Computed values

[PBEsol] CsYSnCl₆ (P312), -0.75% biaxial strain in the (0001) plane: energy relative to the unstrained cell = 0.348 meV/atom, mean in-plane stress, positive in tension = -0.201 GPa
[vdW-DF3-opt1] ordered Mg₀.₇₅Cd₀.₂₅O (Pmmm), +1.5% uniaxial strain along [100]: energy relative to the unstrained cell = 1.666 meV/atom, uniaxial stress, positive in tension = 3.542 GPa
[r²SCAN] cadmium(II) sulfide (CdS) (P4₂/mnm), -3.6% uniaxial strain along [110]: energy relative to the unstrained cell = 4.313 meV/atom, uniaxial stress, positive in tension = -1.387 GPa
[r²SCAN+D3(BJ)] hcp gold, +1% uniaxial strain along [11-20], other dimensions held (remark: doubtful: the k-mesh, or the interpolation on it, may be too coarse): energy relative to the unstrained cell = 1.316 meV/atom, uniaxial stress, positive in tension = 2.381 GPa
[PBEsol] BeCdZn₂S₄ (R3m), +3% biaxial strain in the (0001) plane: energy relative to the unstrained cell = 13.93 meV/atom, mean in-plane stress, positive in tension = 3.736 GPa
[PBEsol+D3(BJ)] RbNaS (P4/nmm), -0.5% uniaxial strain along [001]: energy relative to the unstrained cell = 0.087 meV/atom, uniaxial stress, positive in tension = -0.146 GPa
[vdW-DF2] HgBe₃S₃Se (R3m), +2% uniaxial strain along [11-20]: energy relative to the unstrained cell = 1.816 meV/atom, uniaxial stress, positive in tension = 1.570 GPa
[Stillinger-Weber (force field)] ordered Cd₀.₂₅Zn₀.₇₅Se (P4̄m2), +0.75% biaxial strain in the (110) plane: energy relative to the unstrained cell = 0.758 meV/atom, mean in-plane stress, positive in tension = 0.676 GPa
[PET-OMat-S (machine-learned potential)] MnGaGe (P4/nmm), -3.6% biaxial strain in the (100) plane, other dimensions held: energy relative to the unstrained cell = 34.03 meV/atom, mean in-plane stress, positive in tension = -10.76 GPa
[PBEsol] K2NiF4-type C2S, +1.6% uniaxial strain along [110]: energy relative to the unstrained cell = 2.336 meV/atom, uniaxial stress, positive in tension = 4.380 GPa
[PBEsol] 2H-SiC (P63mc), +0.8% uniaxial strain along [1-100]: energy relative to the unstrained cell = 0.919 meV/atom, uniaxial stress, positive in tension = 3.774 GPa
[PET-OMat-S+D3(BJ) (machine-learned potential)] chalcopyrite zinc germanium dinitride, +0.5% biaxial strain in the (001) plane: energy relative to the unstrained cell = 0.386 meV/atom, mean in-plane stress, positive in tension = 1.057 GPa